Calculated properties

Q: What does r2SCAN+DMFT at 600 K with a fixed double counting, paramagnetic give for W<sub>3</sub>Mn<sub>3</sub>C (Fd-3m, no. 227)?
A: The paramagnet's gap by DMFT is 0.0 eV, the largest instantaneous local moment along one axis by DMFT is 2.14 μB and the paramagnet's largest lasting local moment along one axis by DMFT is 0.66 μB.

Task: estimate the r2SCAN+DMFT at 600 K with a fixed double counting, paramagnetic result for HfTi<sub>2</sub>C<sub>3</sub> (Immm, no. 71).
Answer: paramagnet's gap by DMFT 0.0 eV, mass enhancement by DMFT 1.03, electronic heat capacity coefficient γ by DMFT, per formula unit 1.8 mJ/(mol K²), largest instantaneous local moment along one axis by DMFT 1.46 μB and paramagnet's largest lasting local moment along one axis by DMFT 0.04 μB

Task: estimate the PBEsol+DMFT at 600 K with a fixed double counting, paramagnetic result for Dy<sub>2</sub>OsGa<sub>3</sub> (P6<sub>3</sub>/mmc, no. 194) (remark: 4f levels left out; 4f moments left out).
Answer: paramagnet's gap by DMFT 0.0 eV, mass enhancement by DMFT 1.03, electronic heat capacity coefficient γ by DMFT, per formula unit 6.1 mJ/(mol K²), instantaneous local moment by DMFT 1.528 μB and lasting local moment by DMFT 0.00 μB

Q: What does r2SCAN+DMFT at 600 K with a fixed double counting, paramagnetic give for Mn<sub>2</sub>GaC MAX phase (double counting: fixed, kelvin: 600)?
A: The paramagnet's gap by DMFT is 0.0 eV and the largest instantaneous local moment along one axis by DMFT is 2.38 μB.

Q: What does PBEsol+DMFT at 600 K with U = 2 eV and J = 0.76 eV, paramagnetic give for MgMnTi<sub>2</sub>O<sub>6</sub> (R3, no. 146) (u: 2.0, j: 0.76, double counting: following, bands: pbesol, kelvin: 600)?
A: The paramagnet's gap by DMFT is 1.75 eV, the paramagnet's largest lasting local moment along one axis by DMFT is 4.65 μB and the largest instantaneous local moment along one axis by DMFT is 4.69 μB.

Q: What does PBEsol+DMFT at 600 K with a fixed double counting, paramagnetic give for Co<sub>2</sub>FeAl (Fm-3m, no. 225)?
A: The paramagnet's gap by DMFT is 0.0 eV, the largest instantaneous local moment along one axis by DMFT is 2.78 μB and the paramagnet's largest lasting local moment along one axis by DMFT is 2.60 μB.

Q: What does PBEsol+DMFT at 600 K with a fixed double counting, paramagnetic give for Ti4AlGe6Si (Pmm2) (double counting: fixed, bands: pbesol, kelvin: 600)?
A: The paramagnet's gap by DMFT is 0.0 eV, the mass enhancement by DMFT is 1.14, the electronic heat capacity coefficient γ by DMFT, per formula unit is 8.2 mJ/(mol K²), the paramagnet's largest lasting local moment along one axis by DMFT is 0.08 μB and the largest instantaneous local moment along one axis by DMFT is 1.65 μB.

Q: What does r2SCAN+DMFT at 600 K with a fixed double counting, paramagnetic give for Zr<sub>4</sub>Co<sub>2</sub>In<sub>5</sub> (P2/m, no. 10)?
A: The paramagnet's gap by DMFT is 0.0 eV, the mass enhancement by DMFT is 1.11, the electronic heat capacity coefficient γ by DMFT, per formula unit is 14.7 mJ/(mol K²), the instantaneous local moment by DMFT is 1.416 μB and the lasting local moment by DMFT is 0.14 μB.

Q: What does r2SCAN+DMFT at 600 K with a fixed double counting, paramagnetic give for Al<sub>2</sub>Ti<sub>7</sub>O<sub>15</sub> (C2/m, no. 12)?
A: The paramagnet's gap by DMFT is 0.0 eV, the instantaneous local moment by DMFT is 1.28 μB and the lasting local moment by DMFT is 0.41 μB.

Q: What does PBEsol+DMFT at 600 K with a fixed double counting, paramagnetic give for Ta<sub>2</sub>Mn<sub>3</sub>Ru (P6<sub>3</sub>/mmc, no. 194)?
A: The paramagnet's gap by DMFT is 0.0 eV, the mass enhancement by DMFT is 1.70, the electronic heat capacity coefficient γ by DMFT, per formula unit is 42.7 mJ/(mol K²), the largest instantaneous local moment along one axis by DMFT is 2.25 μB and the lasting local moment by DMFT is 0.92 μB.

Task: estimate the PBEsol+DMFT at 600 K with a fixed double counting, paramagnetic result for NiRh2Se4 (C2/m).
Answer: paramagnet's gap by DMFT 0.0 eV, mass enhancement by DMFT 1.60, electronic heat capacity coefficient γ by DMFT, per formula unit 16.2 mJ/(mol K²), largest instantaneous local moment along one axis by DMFT 1.20 μB and paramagnet's largest lasting local moment along one axis by DMFT 0.39 μB

Task: estimate the r2SCAN+DMFT at 600 K with a fixed double counting, paramagnetic result for Ti<sub>4</sub>CuBi<sub>2</sub> (I4/mcm, no. 140).
Answer: paramagnet's gap by DMFT 0.0 eV, mass enhancement by DMFT 1.43, electronic heat capacity coefficient γ by DMFT, per formula unit 36.1 mJ/(mol K²), largest instantaneous local moment along one axis by DMFT 1.68 μB and paramagnet's largest lasting local moment along one axis by DMFT 0.42 μB

Q: What does PBEsol+DMFT at 600 K with a fixed double counting, paramagnetic give for CrZr<sub>3</sub>S<sub>6</sub> (R-3, no. 148)?
A: The paramagnet's gap by DMFT is 0.0 eV, the largest instantaneous local moment along one axis by DMFT is 4.32 μB and the paramagnet's largest lasting local moment along one axis by DMFT is 4.21 μB.

Q: What does PBEsol+DMFT at 600 K with a fixed double counting, paramagnetic give for Mn<sub>3</sub>Al<sub>2</sub>B<sub>2</sub> (Cmmm, no. 65)?
A: The paramagnet's gap by DMFT is 0.0 eV, the largest instantaneous local moment along one axis by DMFT is 2.70 μB and the paramagnet's largest lasting local moment along one axis by DMFT is 2.16 μB.

Task: estimate the r2SCAN+DMFT at 600 K with U = 5.9 eV and a fixed double counting, paramagnetic result for MnCuAl<sub>2</sub> (I4/mmm, no. 139) (u: 5.9, double counting: fixed, bands: r2scan, kelvin: 600).
Answer: paramagnet's gap by DMFT 0.0 eV, paramagnet's largest lasting local moment along one axis by DMFT 1.72 μB and largest instantaneous local moment along one axis by DMFT 2.39 μB

Q: What does r2SCAN+DMFT at 600 K with a fixed double counting, paramagnetic give for Co3Pt (Pm-3m) (double counting: fixed, bands: r2scan, kelvin: 600)?
A: The paramagnet's gap by DMFT is 0.0 eV.